compound, system, method, remark, ⁷¹Ga NMR quadrupolar coupling parameter C_Q [MHz], EFG asymmetry parameter η
low-density amorphous InGaZnO4 (5.53 g/cm³), "Ga atom (bonded to 4 O at 1.79 to 1.89 Å), pristine structure from quench run 5", r2SCAN, such values missed their lab check; a learned potential made the glass, -18.0, 0.25